r²SCAN+rVV10 predicts that the (010) face of orthorhombic NiSi (Pnma, b shortest), initially bare, with nitrogen adsorbed at an areal density of 7.1 atoms nm⁻² (1.13 nm² surface cell) (remark: a rebuilt layer, which a real surface needn't reach; the starting surface has a lower form) has a Q_Bader (mean, before modification) of surface Ni that ends up bonded to 1 added N of -0.48 e, a mean Bader charge of surface Ni bonded to 1 added N, after modification of -0.29 e, an initial mean bond distance to back-bonded Si neighbours, intact bonds, for surface Ni that takes up 1 added N of 2.306 Å and a final mean length of surviving Ni–Si back bonds at surface Ni coordinated by 1 added N of 2.343 Å. r²SCAN+rVV10 predicts that initially unpassivated GaAs(110) with oxygen adsorbed to an areal density of 4.4 atoms/nm² (1.35 nm² surface cell) (remark: a rebuilt layer, which a real surface needn't reach) has a Q_Bader (mean, before modification) of surface As that ends up bonded to 3 added O of -0.63 e and a mean Bader charge of surface As bonded to 3 added O, after modification of 1.78 e. r²SCAN+rVV10 predicts that N adsorbed on clean Rh(111), coverage 12.1 nm⁻² (0.75 nm² surface cell) (remark: a rebuilt layer, which a real surface needn't reach; r2SCAN+rVV10's magnetism here may be an artefact) has a Q_Bader (mean, before modification) of surface Rh that ends up bonded to 1 added N of 0.00 e, a mean Bader charge of surface Rh bonded to 1 added N, after modification of 0.23 e, an initial mean bond distance to back-bonded Rh neighbours, intact bonds, for surface Rh that takes up 1 added N of 2.672 Å and a mean interatomic distance along intact Rh–Rh back bonds in the modified surface, for surface Rh binding 1 added N of 2.704 Å. r²SCAN+rVV10 predicts that diamond(100)-(2×1), with one H on each dimer atom, after replacing 1.0 H per nm² by Br (1.01 nm² surface cell) has a Q_Bader (mean, before modification) of surface C that ends up bonded to 1 added Br of 0.01 e, a mean Bader charge of surface C bonded to 1 added Br, after modification of -0.02 e, an initial mean bond distance to back-bonded C neighbours, intact bonds, for surface C that takes up 1 added Br of 1.566 Å and a mean interatomic distance along intact C–C back bonds in the modified surface, for surface C binding 1 added Br of 1.564 Å. r²SCAN+rVV10 gives the initially bare β-Si₃N₄(101̄0) surface after substitution of 3 Br for each of 2.3 N atoms per nm² (1.32 nm² surface cell) (remark: a rebuilt layer, which a real surface needn't reach) a Q_Bader (mean, before modification) of surface Si that ends up bonded to 1 added Br of 3.14 e, a mean Bader charge of surface Si bonded to 1 added Br, after modification of 3.10 e, an initial mean bond distance to back-bonded N neighbours, intact bonds, for surface Si that takes up 1 added Br of 1.723 Å and a final mean length of surviving Si–N back bonds at surface Si coordinated by 1 added Br of 1.719 Å. r²SCAN+rVV10 predicts that initially unpassivated ZrN(100) with hydrogen adsorbed to an areal density of 28.6 atoms/nm² (0.84 nm² surface cell) (remark: a rebuilt layer, which a real surface needn't reach) has a Q_Bader (mean, before modification) of surface Zr that ends up bonded to 1 added H of 1.91 e, a mean Bader charge of surface Zr bonded to 1 added H, after modification of 1.95 e, an initial mean bond distance to back-bonded N neighbours, intact bonds, for surface Zr that takes up 1 added H of 2.288 Å and a final mean length of surviving Zr–N back bonds at surface Zr coordinated by 1 added H of 2.273 Å. r²SCAN+rVV10 gives a rearranged surface-fluorinated wz-ZnO(101̄0) slab bearing F, with a further 2 F substituted for each of 2.2 O atoms per nm² (1.34 nm² surface cell) (remark: a rebuilt layer, which a real surface needn't reach) a Q_Bader (mean, before modification) of surface Zn that ends up bonded to 2 added F of 1.34 e, a mean Bader charge of surface Zn bonded to 2 added F, after modification of 1.42 e, a mean back-bond length before the modification step for surface zinc that takes up 2 added F (only bonds to fluorine and oxygen that remain intact) of 1.947 Å and a mean bond distance ⟨r⟩ after surface treatment for the surviving backbonds to F and O of a surface Zn atom with 2 newly attached F of 1.985 Å. r²SCAN+rVV10 predicts that initially unpassivated HfN(100) with fluorine adsorbed to an areal density of 7.4 atoms/nm² (0.81 nm² surface cell) (remark: r2SCAN+rVV10's magnetism here may be an artefact) has a Q_Bader (mean, before modification) of surface Hf that ends up bonded to 1 added F of 2.04 e, a mean Bader charge of surface Hf bonded to 1 added F, after modification of 2.40 e, an initial mean bond distance to back-bonded N neighbours, intact bonds, for surface Hf that takes up 1 added F of 2.238 Å and a final mean length of surviving Hf–N back bonds at surface Hf coordinated by 1 added F of 2.298 Å. r²SCAN+rVV10 predicts that a rearranged form of fluorinated α-Al2O3(1-102), with terminal F and bridging F, after adsorbing 4.9 HF per nm² (1.22 nm² surface cell) (remark: a rebuilt layer, which a real surface needn't reach) has a Q_Bader (mean, before modification) of surface Al that ends up bonded to 1 added F of 2.59 e, a mean Bader charge of surface Al bonded to 1 added F, after modification of 2.62 e, a mean back-bond length before the modification step for surface aluminum that takes up 1 added F (only bonds to fluorine and oxygen that remain intact) of 1.818 Å and a mean bond distance ⟨r⟩ after surface treatment for the surviving backbonds to F and O of a surface Al atom with 1 newly attached F of 1.897 Å. r²SCAN+rVV10 gives α-quartz SiO2(10-10) with 7.6 vicinal silanols per nm², after adsorbing 6.1 HCl per nm² (1.31 nm² surface cell) a Q_Bader (mean, before modification) of surface Si that ends up bonded to 1 added Cl of 3.35 e, a mean Bader charge of surface Si bonded to 1 added Cl, after modification of 3.30 e, an initial mean bond distance to back-bonded O neighbours, intact bonds, for surface Si that takes up 1 added Cl of 1.620 Å and a final mean length of surviving Si–O back bonds at surface Si coordinated by 1 added Cl of 1.615 Å. r²SCAN+rVV10 predicts that O adsorbed on clean Ir(100), coverage 3.4 nm⁻² (1.18 nm² surface cell) has a Q_Bader (mean, before modification) of surface Ir that ends up bonded to 1 added O of -0.06 e, a mean Bader charge of surface Ir bonded to 1 added O, after modification of 0.34 e, an initial mean bond distance to back-bonded Ir neighbours, intact bonds, for surface Ir that takes up 1 added O of 2.673 Å and a mean interatomic distance along intact Ir–Ir back bonds in the modified surface, for surface Ir binding 1 added O of 2.716 Å. r²SCAN+rVV10 predicts that initially bare tetragonal SrTiO3(001), TiO2-ended, after adsorbing 2.5 HBr per nm² (1.21 nm² cell) (remark: a rebuilt layer, which a real surface needn't reach) has a ⟨q_Bader⟩ before modification, lifted surface O bonded to 2 added H of -1.25 e and a post-modification mean Bader charge, lifted surface O bonded to 2 added H of -1.22 e. r²SCAN+rVV10 predicts that bare ZrO₂(001) (monoclinic, rearranged, 2.8 HBr adsorbed per nm²) (1.07 nm² surface cell) (remark: a rebuilt layer, which a real surface needn't reach) has a Q_Bader (mean, before modification) of surface O that ends up bonded to 1 added H of -1.25 e, a mean Bader charge of surface O bonded to 1 added H, after modification of -1.31 e, an initial mean bond distance to back-bonded Zr neighbours, intact bonds, for surface O that takes up 1 added H of 1.987 Å and a final mean length of surviving O–Zr back bonds at surface O coordinated by 1 added H of 2.156 Å. r²SCAN+rVV10 predicts that 4H-SiC(000-1), with one H on each top C atom, after adsorbing 4.1 HCl per nm² (0.98 nm² cell) (remark: a rebuilt layer, which a real surface needn't reach; on the hexagonally stacked one of this polytype's two terraces) has a Q_Bader (mean, before modification) of surface C that ends up bonded to 1 added H of -2.54 e, a mean Bader charge of surface C bonded to 1 added H, after modification of -1.82 e, an initial mean bond distance to back-bonded Si neighbours, intact bonds, for surface C that takes up 1 added H of 1.879 Å and a final mean length of surviving C–Si back bonds at surface C coordinated by 1 added H of 1.867 Å. r²SCAN+rVV10 predicts that initially bare Nb(110), after adsorbing 6.5 N per nm² (0.92 nm² cell) (remark: a rebuilt layer, which a real surface needn't reach) has a Q_Bader (mean, before modification) of surface Nb that ends up bonded to 2 added N of -0.10 e, a mean Bader charge of surface Nb bonded to 2 added N, after modification of 0.69 e, an initial mean bond distance to back-bonded Nb neighbours, intact bonds, for surface Nb that takes up 2 added N of 2.826 Å and a mean interatomic distance along intact Nb–Nb back bonds in the modified surface, for surface Nb binding 2 added N of 2.884 Å. r²SCAN+rVV10 gives H-saturated Si(110) (one H bonded to each top Si atom) after 3.2 HCl per nm² have been adsorbed (1.25 nm² surface cell) (remark: a rebuilt layer, which a real surface needn't reach) a Q_Bader (mean, before modification) of surface Si that ends up bonded to 1 added H of 0.16 e and a mean Bader charge of surface Si bonded to 1 added H, after modification of 0.84 e. r²SCAN+rVV10 predicts that HF adsorbed at 2.1 nm⁻² on fluorinated bixbyite Y₂O₃(111) bearing 3.1 bridge-bonded F per nm² (1.94 nm² surface cell) has a Q_Bader (mean, before modification) of surface Y that ends up bonded to 1 added F of 2.22 e, a mean Bader charge of surface Y bonded to 1 added F, after modification of 2.25 e, a mean back-bond length before the modification step for surface yttrium that takes up 1 added F (only bonds to fluorine and oxygen that remain intact) of 2.276 Å and a mean bond distance ⟨r⟩ after surface treatment for the surviving backbonds to F and O of a surface Y atom with 1 newly attached F of 2.314 Å. r²SCAN+rVV10 predicts that GaN(101̄0) whose top Ga and N atoms carry one NH₂ and one H respectively, after Cl has displaced 1.0 NH₂ per nm² (0.99 nm² surface cell) has a Q_Bader (mean, before modification) of surface Ga that ends up bonded to 1 added Cl of 1.69 e, a mean Bader charge of surface Ga bonded to 1 added Cl, after modification of 1.67 e, an initial mean bond distance to back-bonded N neighbours, intact bonds, for surface Ga that takes up 1 added Cl of 1.954 Å and a final mean length of surviving Ga–N back bonds at surface Ga coordinated by 1 added Cl of 1.927 Å. r²SCAN+rVV10 gives the fluorinated anatase TiO₂ (001) surface (4.7 terminal F/nm²) with 1.6 HF/nm² adsorbed (1.28 nm² surface cell) (remark: a rebuilt layer, which a real surface needn't reach) a Q_Bader (mean, before modification) of surface Ti that ends up bonded to 1 added F of 2.35 e, a mean Bader charge of surface Ti bonded to 1 added F, after modification of 2.43 e, an initial mean bond distance to back-bonded O neighbours, intact bonds, for surface Ti that takes up 1 added F of 1.927 Å and a final mean length of surviving Ti–O back bonds at surface Ti coordinated by 1 added F of 1.950 Å. r²SCAN+rVV10 predicts that a rearranged form of bare C54-TiSi₂(001), after adsorbing 15.3 O per nm² (1.57 nm² surface cell) (remark: a rebuilt layer, which a real surface needn't reach) has a Q_Bader (mean, before modification) of surface Ti that ends up bonded to 1 added O of 1.29 e, a mean Bader charge of surface Ti bonded to 1 added O, after modification of 1.38 e, an initial mean bond distance to back-bonded Si neighbours, intact bonds, for surface Ti that takes up 1 added O of 2.700 Å and a final mean length of surviving Ti–Si back bonds at surface Ti coordinated by 1 added O of 2.797 Å. r²SCAN+rVV10 gives F adsorbed on clean Au(100), coverage 8.9 nm⁻² (1.34 nm² surface cell) (remark: a rebuilt layer, which a real surface needn't reach) a ⟨q_Bader⟩ before modification, lifted surface Au bonded to 2 added F of -0.04 e, a post-modification mean Bader charge, lifted surface Au bonded to 2 added F of 0.72 e, an avg. d(Au–Au) of intact backbonds before modification (lifted surface Au bound to 2 added F) of 2.899 Å and a final (post-modification) average length of the surviving Au–Au back bonds of a lifted surface Au that has gained 2 F from the added atoms of 2.772 Å. r²SCAN+rVV10 gives AlN(101̄0) whose top Al and N atoms carry one OH and one H respectively, after Br has displaced 1.1 OH per nm² (0.93 nm² surface cell) (remark: the starting surface has a lower form) a Q_Bader (mean, before modification) of surface Al that ends up bonded to 1 added Br of 2.52 e, a mean Bader charge of surface Al bonded to 1 added Br, after modification of 2.48 e, an initial mean bond distance to back-bonded N neighbours, intact bonds, for surface Al that takes up 1 added Br of 1.893 Å and a final mean length of surviving Al–N back bonds at surface Al coordinated by 1 added Br of 1.882 Å. r²SCAN+rVV10 predicts that bare HfO₂(001) (monoclinic, rearranged, 11.4 HBr adsorbed per nm²) (1.05 nm² surface cell) (remark: a rebuilt layer, which a real surface needn't reach) has a ⟨q_Bader⟩ before modification, lifted surface O bonded to 2 added H of -1.25 e, a post-modification mean Bader charge, lifted surface O bonded to 2 added H of -1.26 e, a ⟨d(O–Hf)⟩ before modification (unbroken back bonds, lifted surface O bound to 2 added H) of 1.923 Å and an average post-modification O–Hf bond distance over the unbroken backbonds of lifted surface O coordinated to 2 added H of 2.190 Å.